{"compound": "Rh₃Cu₆InSn₂", "space_group": "C2/m, no. 12", "system": "[010]–[100] shear strain: +1.5%", "method": "DFT (r2SCAN)", "average nearest-neighbour interatomic distance [Å]": 2.689, "minimum first-shell coordination distance d_min of Rh [Å]": 2.686, "longest Rh–neighbour distance in the first coordination sphere [Å]": 2.758}
{"compound": "Ca₂SSe", "space_group": "R3m, no. 160", "method": "DFT (r2SCAN)", "remark": "without LO-TO splitting", "highest optical phonon frequency at Γ [1/cm]": 280}
{"compound": "BaAg2O2", "space_group": "I41/amd", "method": "DFT (r2SCAN)", "remark": "without LO-TO splitting", "highest optical phonon frequency at Γ [1/cm]": 519}
{"compound": "Sc₂SbO₂", "space_group": "I4/mmm, no. 139", "method": "DFT (r2SCAN)", "density of states N(E) averaged over approximately E_F ± 0.2 eV [states/eV per atom]": 0.113, "intraband plasma frequency ω_p (isotropic average) [eV]": 5.208, "ab-plane unscreened plasma frequency [eV]": 6.371, "Drude plasma energy ħω_p along the c axis [eV]": 0.448, "direction-averaged ρλ [10⁻¹⁶ Ω m²]": 22.20, "basal-plane ρλ [10⁻¹⁶ Ω m²]": 14.84}